compound  space group  theory  remark  excess enthalpy over a mechanical mixture of Pm-3n Nb3Sn and Pm-3n Nb3In [meV per atom]
In1 Nb6 Sn1  Pm-3  PET-OMAD-S (machine-learned potential)  doubtful: the cell and its end members may not have kept one structure  1.565